Calculated properties

Formula; Symmetry; System; Theory; Remark; Result
YRh₃Sn₂; P6mm; neutral Rh-site vacancy (V(Rh)), 36 atoms per supercell; r2SCAN; -; density of states within about 0.4 eV of the Fermi level 0.330 states/eV per atom
HfZr7N8; C2/m; F substituting for N (site 4 of 4), 1 in 24; HSE06; -; density of states within about 0.4 eV of the Fermi level 0.285 states/eV per atom
ScZrRh6; P4/mmm; neutral Rh vacancy (site 2 of 2), 32-atom cell; HSE06; -; density of states within about 0.4 eV of the Fermi level 0.643 states/eV per atom
IrSn; P-3m1; Ta substituting for Sn, 1 in 18; r2SCAN+SOC; -; density of states within about 0.4 eV of the Fermi level 0.463 states/eV per atom
Mg₄IrPtAl₂; P6̄m2; substitutional Mn on the Mg site (Mn(Mg)) (next to 3 Al, 3 Ir, 4 Mg and 1 Pt), substitution level 1/16; PBEsol; -; "density of states within about 0.4 eV of the Fermi level 0.438 states/eV per atom; spin polarisation near the Fermi level -0.04 %; net spin moment of the cell 3.244 μB; largest spin moment on one atom 3.469 μB"
D019 Ti₃In; P6₃/mmc; substitutional Pt on the In site (Pt(In)), substitution level 1/6; BLYP; -; density of states within about 0.4 eV of the Fermi level 1.384 states/eV per atom
YSc2Pd4In; R-3m; -; mBEEF; -; density of states within about 0.4 eV of the Fermi level 0.559 states/eV per atom
MoAl₅; P6₃22; substitutional Sb on the Al site (Sb(Al)) (site 1 of 3), substitution level 1/30; HSE06; -; density of states within about 0.4 eV of the Fermi level 0.184 states/eV per atom
MgLaRu; P31m; substitutional Au on the Ru site (Au(Ru)) (next to 3 La and 6 Mg), substitution level 1/9; PBEsol; -; density of states within about 0.4 eV of the Fermi level 0.541 states/eV per atom
Sn₄Si₃Ge₅; Cm; substitutional Ga on the Sn site (Ga(Sn)) (site 2 of 4), x_Ga = 6.25%; BEEF-vdW; -; density of states within about 0.4 eV of the Fermi level 0.106 states/eV per atom
Nb3Rh; Pm-3n; Zr substituting for Nb, 1 in 24; HISS; -; density of states within about 0.4 eV of the Fermi level 0.450 states/eV per atom
Pd₇ZnAs₂Te₂; I4/mmm; substitutional Pb on the As site (Pb(As)), substitution level 1/4; HSE06; -; density of states within about 0.4 eV of the Fermi level 0.324 states/eV per atom
Nb2SiSTe; P3m1; -; r2SCAN+D3(BJ); -; density of states within about 0.4 eV of the Fermi level 0.354 states/eV per atom
CaRuFeP₂; I4̄m2; -; PBEsol; -; density of states within about 0.4 eV of the Fermi level 0.443 states/eV per atom
CaCuO₂; P4/mmm; substitutional Bi on the Ca site (Bi(Ca)), substitution level 1/8; r2SCAN; -; density of states within about 0.4 eV of the Fermi level 0.162 states/eV per atom
Cs₃Bi₂; C2/c; substitutional Sn on the Bi site (Sn(Bi)), x_Sn = 12.5%; HSE12s+SOC; -; density of states within about 0.4 eV of the Fermi level 0.544 states/eV per atom
TiPdNiSn; F-43m; -; MS-PBEl; -; density of states within about 0.4 eV of the Fermi level 0.594 states/eV per atom
ZrFe₄Al₈; C2/m; neutral Zr on the Al site (Zr(Al)) (14-fold site), 26 atoms per supercell; HISS; -; "density of states within about 0.4 eV of the Fermi level 0.286 states/eV per atom; spin polarisation near the Fermi level -20.00 %; net spin moment of the cell 16.96 μB; largest spin moment on one atom 2.664 μB"
Ti₃RhZn₂; P4mm; -; r2SCAN+SOC; -; density of states within about 0.4 eV of the Fermi level 0.658 states/eV per atom
Pd₂CuSn; P4/mmm; substitutional Pb on the Sn site (Pb(Sn)), x_Pb = 25%; r2SCAN+rVV10; -; density of states within about 0.4 eV of the Fermi level 0.377 states/eV per atom
Pd4In3Al; R3; -; r2SCAN; -; density of states within about 0.4 eV of the Fermi level 0.284 states/eV per atom
Nb₆RuAu; Pm3̄; substitutional Li on the Au site (Li(Au)), substitution level 1/4; r2SCAN; -; density of states within about 0.4 eV of the Fermi level 0.750 states/eV per atom
Pt5NiAs; Pmmm; Sb substituting for As, 1 in 4; optPBE-vdW; -; "density of states within about 0.4 eV of the Fermi level 1.125 states/eV per atom; net spin moment of the cell 0.000 μB; largest spin moment on one atom 0.500 μB"
Ca₂Sc₂AlSe₆; C2/m; -; HSE06; -; "density of states within about 0.4 eV of the Fermi level 0.256 states/eV per atom; highest zone-centre vibration of the computed cell 297.7 cm⁻¹; energy of mixing from Ca2Sc3Se6 and Ca2Al3Se6 in the C2/m structure 4.311 meV/atom"
Co₂ZrSi₂; I4/mmm; substitutional Cd on the Zr site (Cd(Zr)), substitution level 1/5; BEEF-vdW; -; density of states within about 0.4 eV of the Fermi level 0.581 states/eV per atom
RhNiGe; F-43m; -; PBEsol; -; "density of states within about 0.4 eV of the Fermi level 0.473 states/eV per atom; shear modulus (Hill average) 57.47 GPa; Young's modulus (Hill average) 156.5 GPa; elastic constant C11 278.2 GPa; elastic constant C12 144.0 GPa; elastic constant C44 51.82 GPa"
Ba₈Rh₃Ag; R3̄m; neutral Ag on the Rh site (Ag(Rh)), 24 atoms per supercell; r2SCAN; -; density of states within about 0.4 eV of the Fermi level 0.632 states/eV per atom
LaPd2Al4Si; P4/nmm; Cu substituting for Pd (5-fold site), 1 in 8; r2SCAN; -; density of states within about 0.4 eV of the Fermi level 0.329 states/eV per atom
W₄CoCuAl₁₀; P4/mmm; -; r2SCAN; -; "density of states within about 0.4 eV of the Fermi level 0.244 states/eV per atom; spin polarisation near the Fermi level -44.61 %; largest spin moment on one atom 1.712 μB"
TiMo₂TaSi₄; Pmm2; -; PBEsol; -; density of states within about 0.4 eV of the Fermi level 0.489 states/eV per atom
Ru₂B₃; P6₃/mmc; substitutional Al on the B site (Al(B)) (6-fold site), substitution level 1/24; optB86b-vdW; -; density of states within about 0.4 eV of the Fermi level 0.246 states/eV per atom
SnGe₄; C2/m; -; optB88-vdW; doubtful; density of states within about 0.4 eV of the Fermi level 0.134 states/eV per atom